DFT results

Task: estimate the r²SCAN result for the interface between Eu and Ga2AsSb (001).
Answer: interfacial energy -3.41 J m-2

Q: What does r²SCAN give for the interface between WSi2 and InAs (110)?
A: The interfacial energy is 1.98 J m-2.

Task: estimate the r²SCAN result for the interface between Y3Si5 and InAlAs2 (001).
Answer: interfacial energy 0.241 J m-2

Q: What does r²SCAN give for the interface between NiGe and CdSe (000-1)?
A: The interfacial energy is 1.15 J m-2.

Task: estimate the r²SCAN result for the interface between NiSi and CdTe (001).
Answer: interfacial energy 1.38 J m-2

Task: estimate the r²SCAN result for the interface between Mo3Si and BP (001).
Answer: interfacial energy 2.02 J m-2

Task: estimate the r²SCAN result for La on AlAs(110).
Answer: interfacial energy -2.24 J m-2

Task: estimate the r²SCAN result for the interface between Ca5Ge3 and Ge (111).
Answer: interfacial energy 0.254 J m-2